When a C atom (in C4H12NOSi; bonded to 2 H, N and C; one of 2 alike) of the adsorbed product of the step O-SiH2(NEt2)* + N2O → O-SiH(NEt2)(OH)* + N2 (earlier: SiH2(NEt2)2 binds at O-H and loses NEt2 as HNEt2) on OH-terminated α-cristobalite SiO2(101) bearing 4.9 single Si–OH groups per square nanometer (coverage 0.61 per nm²) is calculated with r2SCAN+rVV10 (remark: the product may have lower forms), the bond length d(C-H) is 1.09 angstrom, the bond length d(C-N) is 1.48 angstrom, the bond length d(C-C) is 1.52 angstrom and the z − z(top heavy atom of the adsorbate-free surface) is 1.7 angstrom.
When a C atom (bonded to 3 H and C; one of 4 alike) of intact adsorbed Hf(OEt)4 on hydroxylated α-Al2O3(0001), with 15.3 bridging OH per nm² (coverage 0.73 per nm²) is calculated with r2SCAN+rVV10, the bond length d(C-H) is 1.09 angstrom, the bond length d(C-C) is 1.52 angstrom and the z − z(top heavy atom of the adsorbate-free surface) is 3.5 angstrom.
We ran r2SCAN+rVV10 on a C atom (in C5H5; bonded to H and 2 C, and to Ru of the surface; one of 4 alike) of the adsorbed product of the step RuCp2 → Ru(C5H5)* + C5H5* on adsorbate-free Ru (0001) facet (coverage 0.99 per nm²) (remark: the product may have lower forms) and found that its bond length d(C-H) is 1.08 angstrom, its shortest C–C bond length is 1.45 angstrom, its largest bond length d(C–C) is 1.47 angstrom, its r(C_ads–Ru_surf) is 2.17 angstrom and its z − z(top heavy atom of the adsorbate-free surface) is 2.1 angstrom.